First-principles data

Task: estimate the vdW-DF-cx result for Ba₂Ir₂SO₃ [Pm] (remark: doubtful: the cell and its end members may not have kept one structure).
Answer: formation energy referenced to the Cmcm phases of BaIrO₂ and BaIrS₂ 75.70 meV atom⁻¹